CuWO4 in P-1, +1.5% biaxial strain in the (010) plane by PBE -> net magnetization 0.17 Bohr magnetons per atom
NiAs-type chromium monotelluride in P6_3/mmc by BLYP -> net magnetization 1.99 Bohr magnetons per atom [experiment: saturation moment per atom 1.2 μB]